DFT results

ωB97M-V//PBE0-D3(BJ) run on gas-phase reaction Ge(OSiMe3)4 → Ge(OSiMe3)3 + OSiMe3 (remark: not checked against measurements) finished: bond strength as the dissociation enthalpy at T = 298 K = 466.6 kJ mol⁻¹, free energy change ΔG for the reaction at 298 K, 1 bar = 406 kJ mol⁻¹, free energy change ΔG for the reaction at 500 K, 1 bar = 362 kJ mol⁻¹, free energy change ΔG for the reaction at 700 K, 1 bar = 318 kJ mol⁻¹
r²SCAN-D4//ωB97X-D3(BJ) run on gas-phase dissociative ionization e⁻ + GeMe3(OtBu) → GeMe3⁺ + OtBu + 2 e⁻ (remark: not checked against measurements) finished: reaction threshold energy from thermochemistry at 0 K = 10.13 eV
rev-vdW-DF2 run on individual Cu adatom on the (2×1) reconstruction of Si(100) with all dimer atoms singly H-terminated (remark: the same calculation in r2SCAN+rVV10 missed its lab check on metal adatoms; the adatom is metastable, as it's lower once it enters or rearranges the surface) finished: adsorption energy relative to the free atom (negative = bound) = -1.771 eV
RPBE//r²SCAN+rVV10 run on hydroxylated rutile SnO2(110), with 4.7 terminal OH and 4.7 bridging OH per nm², after replacing 9.3 OH per nm² by F, removal of one surface atom as SnF4(g), 1.29 nm^2 surface supercell (remark: not checked against measurements; an upper bound; sensitive to the slab's thickness) finished: removal energy at the easiest site found, with any ligands taken from the surface = 3.88 eV
transition-state theory on rev-vdW-DF2//r²SCAN+rVV10 run on bare Co(0001), reaction Mo(MeCp)(CO)2(NO) → Mo(MeCp)(CO)(NO)* + CO* (Mo(MeCp)(CO)2(NO) = dicarbonyl(methylcyclopentadienyl)(nitrosyl)molybdenum), 0.84 nm² cell, gas at 10 Pa (remark: this method missed its lab check on sticking probabilities; a higher saddle may lie on the way) finished: decadic logarithm of the rate coefficient in s⁻¹ for reaction out of the adsorbed state at 250 °C = 10.0
HSE06 on r²SCAN+rVV10 geometries run on Te-doped Pbcn Hf0.5Zr0.5O2 (12.5 cat.% Te), fully relaxed, single Hf14Zr14Te4O64 SQS (remark: not checked against measurements) finished: offset of the highest occupied level from that of the polar Pca2_1 phase, aligned at the anions = -0.29 eV, conduction band minimum relative to that of the polar Pca21 phase (aligned at the anions) = 0.02 eV
HSE06 run on N-doped amorphous In-Zn-O (one N_O, In:Zn = 2:1), O site, first-shell In at 2.10, 2.18, 2.26 and 2.26 Å in the undefected cell (remark: a learned potential made the glass; not checked against measurements, and a related check on crystals missed; the RPA puts such levels lower in energy; one site in one model) finished: charge-state transition level (+/−) under the CBM = 0.08 eV
r²SCAN-D4//ωB97X-D3(BJ) run on dipolar dissociation (DD) channel e⁻ + AsOCl → O⁻ + [AsCl]⁺ + e⁻ (gas phase) (remark: not checked against measurements) finished: reaction threshold energy from thermochemistry at 0 K = 12.77 eV
r²SCAN+rVV10 run on clean AlAs(110), band of the As-H stretch of AsH bonded to three Al (one mode per cell) at the reacting site after the step AsH2C(CH3)3(g) → AsHC(CH3)3* + H* (at two bonded surface atoms (bare Al and bare As)), supercell cross-section 1.4 nm² (remark: not checked against measurements; the product may have lower forms) finished: IR intensity per cell with the field normal to the surface = 3.5 km/mol
r²SCAN+rVV10 run on monoclinic ZrO2, space group P21/c, with Ce substituted on 12.5% of the cation sublattice, Zr28Ce4O64 SQS supercell, one configuration, matched to the polar phase's (001) plane at -2% biaxial strain, own lowest-energy orientation (remark: not checked against measurements; the monoclinic phase is strongly distorted) finished: one third of the trace of the static dielectric tensor at fixed strain = 22.0, strain-clamped static relative permittivity normal to the film, longest cell axis out of plane and unique twofold axis in plane = 19.4, direction-averaged optical permittivity = 5.11, smallest eigenvalue of the static εr tensor at zero strain change = 19.3, intermediate principal component of the static permittivity tensor (clamped) = 20.8, largest principal static dielectric constant at fixed strain = 25.9
PBEsol ΔSCF on r²SCAN+rVV10 geometries run on am-InGaZnO4 with a surface OH concentration of 6.9 per nm², Cl atom (bonded to Si; Cl-Si 2.15 Å) of intact adsorbed SiHCl3, at a coverage of 0.86/nm² (remark: not checked against measurements; one small patch, and a learned potential made the glass; the surface is metastable, as it has a lower form; at best metastable, as a reacted form is lower; a bond of the surface opens) finished: Cl 2p3/2 CLS vs. Si-bonded Cl in gas-phase SiHCl3 = -3.11 eV
HSE06-D3(BJ)//r²SCAN+rVV10 run on α-AlF3(01-12) with one added AlF3 unit, reaction Al* + 3 F* + Hacac(g) → AlF2(acac)(g) + HF(g) at the added Al atom (originally bonded to 5 F), 1.92 nm² cell (remark: r2SCAN+rVV10 missed its lab check on which materials etch) finished: overall reaction energy, normalised to the number of atoms removed = 2.00 eV